Calculated properties

[r2SCAN meta-GGA] CFeY (P42/mmc): compression modulus = 118 GPa
[r2SCAN+rVV10] C13H10N2O6S (P-1): NN H–O separation = 1.01 Å, NN H–N separation = 1.03 Å, NN C–H separation = 1.08 Å, NN O–N separation = 1.22 Å, NN C–O separation = 1.25 Å, d_NN(C–C) = 1.38 Å
[HSE06 hybrid DFT] Sr2Mn3O8 (C2/m): highest Mn on-site moment magnitude within atom-centered spheres = 2.65 μB
[r2SCAN+rVV10] CuPdSr2 (R3m) (remark: metallic, and in good metals electrons carry most of the heat): bulk-to-shear modulus ratio = 2.45, v_l = 3.06 km/s, shear wave velocity = 1.58 km/s, mean sound velocity v_m = 1.77 km/s, Debye temp. = 166 K, κ_L,min = 0.35 W/mK
[HSE06 hybrid DFT] Cu2FeTi3(PO4)6 (P1): calculated min. direct gap = 0.11 eV
[r2SCAN meta-GGA] Cu8Ni4Y (I4/mmm): yttrium 4d density of states at the Fermi energy per eV per yttrium atom = 0.41, nickel 3d density of states at the Fermi energy per eV per nickel atom = 0.75, copper 3d density of states at the Fermi energy per eV per copper atom = 0.12
[r2SCAN+rVV10] Br2I4PaRb2 (C2/m): NN Pa–Br separation = 2.77 Å, NN Pa–I separation = 3.04 Å, NN Rb–Br separation = 3.46 Å
[r2SCAN meta-GGA] Hf2NSn (R3m): density of states at the Fermi level = 0.33 per eV per atom
[r2SCAN meta-GGA] BaCa3Zn (P21/m): barium 5d density of states at the Fermi energy per eV per barium atom = 1.18, calcium 3d density of states at the Fermi energy per eV per calcium atom = 0.64, zinc 3d density of states at the Fermi energy per eV per zinc atom = 0.006
[r2SCAN meta-GGA] Mg4Sr3Y (P4/mmm): real part ε_1 of the complex permittivity for 633 nm light = -3.5, imaginary part of the dielectric function at 633 nm = 10
[r2SCAN meta-GGA] Cd4CuLa2Ni (Amm2): lightness in the CIE L*a*b* color space = 83, color coordinate a* = -2, yellowness (b*) = 4, CIE 1976 a,b chroma = 5
[r2SCAN meta-GGA] ZrPt12In3 (P4/mmm): Drude plasma frequency = 3.47 eV, RMS Fermi velocity = 3.37 ×10⁵ m/s, electrical resistivity times electron MFP = 15.2 ×10⁻¹⁶ Ω m², lowest plasma frequency ω_p = 2.94 eV, maximum plasma energy ħω_p = 3.71 eV, ρλ product along the best axis = 13.4 ×10⁻¹⁶ Ω m²
[r2SCAN+rVV10] LiTl2U2S6 (C2/m): E_f = -1.33 eV per atom
[r2SCAN+rVV10] K2PmS4Y (P2/m): E_f = -2.18 eV per atom
[HSE06 hybrid DFT] alpha-Gd2S3: calculated min. direct gap = 1.56 eV
[r2SCAN+rVV10] AcK2Te4Y (P2/m): E_hull = 18 meV per atom, cohesion energy = 4.20 eV per atom, crystallographic density D_x = 4.95 g/cm^3, ΔE_f with SOC = -1.687 eV per atom